Computed values

Q: What does r2SCAN+rVV10 give for CsCe(BO3)(CN2) [No. 2]?
A: The E_form is -2.0 eV/atom.